{"formula": "tetragonal yttrium zinc nickel germanide YZnNiGe2(100) slab", "sg": "No. 119", "case": "8.0 Å thick film", "xc": "HSE06", "electron work function [eV]": 4.1}
{"formula": "tetragonal C1 Ge2(110) slab", "sg": "No. 141", "case": "14.7 Å thick film", "xc": "r2SCAN", "electron work function [eV]": 5.1}